First-principles data

## Pb3S2Se (space group P-1)
LDA results
computed largest eigenvalue gap in the neighborhood of the Fermi level: 0.258 eV
computed energy separation between the highest filled and lowest empty states: 0.258 eV

## MoO4Ta (space group P-6m2), Ga atom occupying a Mo lattice site (GaMo), substituted fraction x = 1/4
r2SCAN+rVV10 results
remark: doubtful: it includes the strain energy of another functional's geometry
energy of substitution: 4.10 eV